DFT results

Calculations on the reaction N-H* + Sn(NMe2)4 → N-Sn(NMe2)3* + HNMe2 (first ligand exchange) on α-cristobalite SiO2(101) at a coverage of 4.9 NH2 nm⁻² (surface supercell of 1.63 nm²) with r2SCAN+rVV10 (remark: the surface is metastable, as it has a lower form) yield a d(Sn-N) of the new bond, product of 2.03 Å.